DFT results

Pa2Fe2Ge2C (C2/m)
functional: r2SCAN
volume: 16.4 Å³/atom

tetragonal Hf₃Au₄Sn₄ (I-42m)
functional: r2SCAN
energy separation ΔE to the next valence band: 0.40 eV